With r2SCAN on HSE06 geometries, we obtain for Mn on Si's site in 3C-SiC (space group F-43m) (3C polytype, charge 0, spin 3/2, about Cs symmetry, nucleus: Si with 4 C at 1.87 to 1.89 Å, 3.12 Å from the atom with the most spin, mean of 2 alike) (remark: the isotropic part lacks core polarization) an isotropic ²⁹Si hyperfine coupling a of -14.8 MHz and an axial ²⁹Si hyperfine coupling b (A∥ = a + 2b) of -1.00 MHz.
With DFT-HSE06, we obtain for Pt on Si's site next to Sn on Si's site in diamond cubic Si (space group Fd-3m) (charge +1, spin 1/2, about Cs symmetry, nucleus: Si with 1 Pt at 2.34 Å and 3 Si at 2.34 to 2.39 Å, 4.04 Å from the atom with the most spin, mean of 2 alike) (remark: the isotropic part lacks core polarization) an isotropic ²⁹Si hyperfine coupling a of -14.0 MHz and an axial ²⁹Si hyperfine coupling b (A∥ = a + 2b) of -7.31 MHz.
Calculations on a Ga–Ge defect pair (GaSi–GeSi) in alpha-quartz O2Si (space group P3221, #154) (charge 0, spin 1/2, about C1 symmetry, nucleus: Si with 4 O at 1.60 to 1.62 Å, 3.62 Å from the atom with the most spin) with DFT-HSE06 (remark: HSE06, which gave the structure, may spread the hole too far; the isotropic part lacks core polarization) yield an isotropic ²⁹Si hyperfine coupling a of 1.32 MHz and an axial ²⁹Si hyperfine coupling b (A∥ = a + 2b) of -0.31 MHz.
Calculations on an interstitial Rh atom (Rh_i) in β-N4Si3 (charge +2, spin 1/2, about Ci symmetry, nucleus: Si with 4 N at 1.72 to 1.80 Å, 3.45 Å from the atom with the most spin, mean of 2 alike) with DFT-HSE06 (remark: the isotropic part lacks core polarization) yield an isotropic ²⁹Si hyperfine coupling a of 1.18 MHz and an axial ²⁹Si hyperfine coupling b (A∥ = a + 2b) of -0.30 MHz.